## RuCl₃* on Al/Ru-terminated RuAl(110)
RPBE//rev-vdW-DF2 results
remark: the same calculation in rev-vdW-DF2 missed its lab check on binding energies; some starts fell apart, so it may be short-lived
adsorption Gibbs free energy ΔG_ads(T, p) at T = 200 °C and p = 10 Pa, harmonic approximation: -1.65 eV
adsorption Gibbs free energy ΔG_ads(T, p) at T = 300 °C and p = 10 Pa, harmonic approximation: -1.35 eV
adsorption Gibbs free energy ΔG_ads(T, p) at T = 400 °C and p = 10 Pa, harmonic approximation: -1.05 eV